Simulation summary

Within Boltzmann equation in r2SCAN, KY2CuS4 in Cmcm is found to have a share of the lattice thermal conductivity that is tunnelling between modes in r2SCAN at 300 K of 5.39 %, a ratio of the best direction's lattice thermal conductivity to the worst's at 300 K by the Boltzmann equation in r2SCAN of 1.85, a lattice thermal conductivity in its worst direction at 300 K by the Boltzmann equation in r2SCAN of 2.40 W/(m K), a mean width of the phonons, as a share of their frequency, in r2SCAN at 300 K of 2.1 % and a mean lattice thermal conductivity at 300 K by the Boltzmann equation in r2SCAN of 3.19 W/(m K).
Within r2SCAN, with independent particles, SmThN2 in R-3m is found to have a film's extinction coefficient k at 193 nm of 1.44, a film's refractive index n at 193 nm of 2.68 and a thickness for an optical density of 3 at 193 nm of 71 nm.